Calculated properties

Within DFT-r2SCAN, the V(Sc) (q = 0) defect in monoclinic ScHf2ZrN4 (scandium hafnium zirconium nitride) (P2/m) (supercell of 32 atoms) is found to have a density of electronic states g(E) within roughly 0.4 eV on either side of the Fermi level of 0.242 states/eV per atom.
Within r2SCAN+SOC, Zr2Rh3Si (R-3m) is found to have a density of electronic states g(E) within roughly 0.4 eV on either side of the Fermi level of 0.630 states/eV per atom.
Within r2SCAN+D3(BJ)-ATM, the V(Pd) (q = 0) defect (12-fold site) in tetragonal Pd7AgSe2 (palladium silver selenide) (I4/mmm) (supercell of 30 atoms) is found to have a density of electronic states g(E) within roughly 0.4 eV on either side of the Fermi level of 0.611 states/eV per atom.
A neutral Zn vacancy in LaIrZn (Pnma) (24-atom cell) was studied in DFT-HSE06, where its density of electronic states g(E) within roughly 0.4 eV on either side of the Fermi level equals 0.392 states/eV per atom.
monoclinic Pd3RuSi3Ge (Pm) was studied in optPBE-vdW, where its density of electronic states g(E) within roughly 0.4 eV on either side of the Fermi level equals 0.311 states/eV per atom and its energy relative to the composition-weighted average of RuPd3Ge4 and RuPd3Si4 in their Pm forms equals 13.53 meV atom⁻¹.
Within M06-SX, the V(Te) (q = 0) defect (5-fold site) in monoclinic Sc4SbTe4 (C2/m) (supercell of 27 atoms) is found to have a density of electronic states g(E) within roughly 0.4 eV on either side of the Fermi level of 0.280 states/eV per atom.
tetragonal intermetallic YAg3Pd8Bi4 (I4/mmm) was studied in DFT-PBEsol, where its density of electronic states g(E) within roughly 0.4 eV on either side of the Fermi level equals 0.429 states/eV per atom and its energy relative to the composition-weighted average of YPd2Bi and AgPd2Bi in their P4/mmm forms equals -7.499 meV atom⁻¹.
Ti substituting for Zr (next to 8 In, 1 Mg and 3 Zr) in MgZr5In6 (P-1) (1 in 10) was studied in DFT-HSE06, where its density of electronic states g(E) within roughly 0.4 eV on either side of the Fermi level equals 0.447 states/eV per atom.